- rhombohedral Al₇Mg₂Ba₃ (R-3m, No. 166), Hg substituting for Al (Hg_{Al}) (6-fold site), substituted fraction x = 1/28: optB86b-vdW (remark: doubtful: it includes the strain energy of another functional's geometry) substitution energy -0.15 eV